Computed values

Crystal, Space group, Case, Functional, Remark, Result
wurtzite AlN with Sr on 4.17% of the cation sites and Si on 4.17% of the cation sites, -, "stress-free, one quasi-random Al44Sr2Si2N48 cell, uniform polarization reversal through the layered hexagonal structure", r²SCAN+rVV10, -, volume per cation site at the transition state 20.14 Å3; axial ratio c/a of the saddle-point configuration 1.281; computed electronic band gap (at the transition state) 3.40 eV
cubic Cu, No. 225, "In randomly substituted for Cu, 25.0 defects per 100 lattice sites", r²SCAN on PBEsol geometries, "the lattice partly rebuilt itself on relaxing; a cell changed shape, which a film might not allow", density of states at the Fermi level 0.29 states/(eV atom)
bare α-Al2O3(0001), -, "Cl atom (bonded to Al of the surface) of reacted WCl6 (split into Cl5OW (with O from the slab, on Al) and Cl (on Al)), coverage 0.73 per nm²", r²SCAN ΔSCF on r²SCAN+rVV10 geometries, "its lab check passed, but had no case like this; other products may be lower", BE(Cl 2p3/2) relative to E_vac of the surface prior to adsorption (single-line experimental calibration) 203.90 eV
non-crystalline Ga-Zn oxide of metal composition Ga:Zn = 1:5, -, "Zn atom (bonded to 4 O; 3.91 Å from the defect) at an O vacancy holding one H (charge +1; as H on metal; the missing O was bonded to 4 Zn; nearest metals Zn at 1.8 Å, Zn at 1.9 Å, Zn at 2.6 Å, Zn at 2.7 Å and Zn at 3.1 Å)", LAK on r²SCAN geometries, such values missed their lab check; a learned potential made the glass, ⁶⁷Zn quadrupole coupling constant (C_Q) -46.7 MHz
supported Ni5 cluster on the bare (10-10) facet of ZnO in the wurtzite (B4) structure, -, energetically preferred 3D or upright adsorption geometry, r²SCAN+rVV10, -, "shortest Ni-Ni bond length in the cluster 2.28 angstrom; shortest distance to a surface O atom 1.98 angstrom; net atomic charge summed over the cluster, Bader method 0.90 e; Σm_Hirshfeld over the cluster atoms (spin only) 5.1 μ_B; adhesion energy relative to the free cluster frozen in its supported geometry (positive = bound) 5.97 eV"
diamond-cubic Ge, Fd-3m, "P on Ge's site next to a vacancy of Ge, at the measured lattice, charge -2, spin 1/2, about Cs symmetry", PBEsol on HSE06 geometries, probably depends on the cell's size; sensitive to the k-mesh, N↑ − N↓ summed over all Ge atoms 0.99 electrons; N↑ − N↓ summed over all P atoms 0.01 electrons
amorphous Ga₂O₃ (a-Ga₂O₃), -, "O atom (neighbours Ga at 1.82 Å (which has 4 O), Ga at 1.87 Å (4 O), Ga at 2.11 Å (6 O)), no defects, quench #5, broadening = 1 eV, energy calibrated to expt. ZnO peak", LAK with a full core hole on r²SCAN geometries, not checked against measurements; a learned potential made the glass, "σ_peak (O K-edge absorption, 1st of 3 peaks) 1.29 Mb; O K-edge absorption cross section at the 2nd of 3 peaks 0.75 Mb; O K-edge XAS peak height (absolute cross section, 3rd of 3 peaks) 0.72 Mb"
the gas-phase protolysis Al(N(CH3)2)3 + PH3 → Al(N(CH3)2)2(PH2) + HN(CH3)2, -, -, ωB97X-D3(BJ), -, Al–P internuclear separation for the new bond in the first-listed product 2.32 angstrom; first-product Mayer bond order for the newly created Al–P bond 1.08; q_Hirshfeld(Al) in product 1 0.50 e; r_H–N (new bond in product 2) 1.01 angstrom; BO_Mayer(H–N) of the new bond in product 2 0.98